Computed values

formula, symmetry, case, theory, remark, result
α-cristobalite SiO2(101) with 4.9 single silanols per nm², -, "band of the bend of CH bonded to two C and Ru (mixed with the C-C stretch of CH bonded to two C and Ru; the highest in wavenumber of 5 such; 2 modes per cell) at the reacting site after the step O-H* + RuCp2 → O-Ru(C5H5)* + CpH, 1.6 nm² cell", r²SCAN+rVV10, such values missed their lab check in r2SCAN+rVV10; the product may have lower forms, lowest harmonic frequency in the band 1407 1/cm; ω_harm (highest mode of the band) 1427 1/cm
amorphous oxide with a metal composition of In:Ga:Zn = 10:1:1, -, "O atom (bonded to 2 In and 1 Ga at 1.80 to 2.22 Å), non-defective cell, melt-quench realization 4", HSE06 on r²SCAN geometries, "such values missed their lab check; a learned potential made the glass; the sign means little, as η is near 1", ¹⁷O quadrupolar coupling constant C_Q 3.54 MHz
Au1 Ca1 Sn1, Imm2, "relaxed using the r2SCAN functional, a the shortest axis and c the longest", LAK + Boltzmann transport with a constant mean free path, the same calculation in r2SCAN missed its lab check; a component's sign depends on the scattering that is assumed; so anisotropic that a polycrystal's value can lie far from the mean, ordinary Hall coefficient for B ∥ a and ω_cτ ≪ 1 at 295 K (R_H < 0 for electrons) -4.78 ×10⁻¹⁰ m³/C; initial slope dρ_H/dB of the ordinary Hall resistivity for B ∥ b at 295 K (negative if electron-like) 15.7 ×10⁻¹⁰ m³/C; initial slope dρ_H/dB of the ordinary Hall resistivity at 295 K for B ∥ c (negative if electron-like) -11.8 ×10⁻¹⁰ m³/C; direction-averaged initial slope dρ_H/dB of the ordinary Hall resistivity at 295 K (negative if electron-like) -0.295 ×10⁻¹⁰ m³/C
aqueous protolytic equilibrium [Mn(C3H4N2)(H2O)5]²⁺ ⇄ [Mn(C3H4N2)(OH)(H2O)4]⁺ + H⁺, -, "ligand, in any protonation state: imidazole", r²SCAN-D4/SMD//B3LYP-D4 with 12 explicit outer waters, the same calculation in ωB97M-V/SMD missed its lab check; the method's mean absolute error on like measurements is 2.6 log units, acid dissociation constant (pKa) at 25 °C 5.0